Calculated properties

Task: estimate the Boltzmann equation in r2SCAN result for Ta$_{2}$VWSe$_{6}$ (P6$_{3}$22) (temperature: 300) (remark: without scattering by spins).
Answer: mean lattice thermal conductivity in r2SCAN at 300 K 10.4 W/(m K), lattice thermal conductivity in its worst direction at 300 K by the Boltzmann equation in r2SCAN 3.96 W/(m K) and ratio of the best direction's lattice thermal conductivity to the worst's at 300 K by the Boltzmann equation in r2SCAN 3.44

Q: What does Boltzmann equation in r2SCAN give for ZnGe$_{3}$Si$_{4}$As$_{2}$ (I-4m2) (temperature: 300)?
A: The mean lattice thermal conductivity in r2SCAN at 300 K is 34.0 W/(m K), the lattice thermal conductivity in its worst direction at 300 K by the Boltzmann equation in r2SCAN is 19.90 W/(m K), the ratio of the best direction's lattice thermal conductivity to the worst's at 300 K by the Boltzmann equation in r2SCAN is 2.06, the mean width of the phonons, as a share of their frequency, at 300 K by the Boltzmann equation in r2SCAN is 0.31 % and the share of the lattice thermal conductivity that is tunnelling between modes at 300 K by the Boltzmann equation in r2SCAN is 0.34 %.

Q: What does Boltzmann equation in r2SCAN give for Cs$_{2}$Se$_{2}$S (Pmn2$_{1}$) (temperature: 300)?
A: The mean lattice thermal conductivity in r2SCAN at 300 K is 0.41 W/(m K), the lattice thermal conductivity in its worst direction at 300 K by the Boltzmann equation in r2SCAN is 0.37 W/(m K), the ratio of the best direction's lattice thermal conductivity to the worst's at 300 K by the Boltzmann equation in r2SCAN is 1.20, the mean width of the phonons, as a share of their frequency, at 300 K by the Boltzmann equation in r2SCAN is 6.20 % and the share of the lattice thermal conductivity that is tunnelling between modes at 300 K by the Boltzmann equation in r2SCAN is 27.00 %.

Task: estimate the Boltzmann equation in r2SCAN result for YbYHf$_{2}$Si$_{8}$C$_{3}$N$_{11}$ (P1) (temperature: 300).
Answer: mean lattice thermal conductivity in r2SCAN at 300 K 2.39 W/(m K), lattice thermal conductivity in its worst direction at 300 K by the Boltzmann equation in r2SCAN 2.09 W/(m K), ratio of the best direction's lattice thermal conductivity to the worst's at 300 K by the Boltzmann equation in r2SCAN 1.24, mean width of the phonons, as a share of their frequency, in r2SCAN at 300 K 2.2 % and share of the lattice thermal conductivity that is tunnelling between modes at 300 K by the Boltzmann equation in r2SCAN 18.77 %